DFT results

CuI [C2/m] by rVV10 -> mean distance between the copper site and the 4 closest atoms 2.562 Å